Calculated properties

Y5Zr3N8 [R-3m], neutral N vacancy (next to 4 Y and 2 Zr), 32-atom cell, from the pure elements | PBEsol | formation energy: 4.05 eV
MgIrP [Pnma], neutral P vacancy (V_P), relative to the pure elements, supercell of 24 atoms | r²SCAN | formation energy: 1.06 eV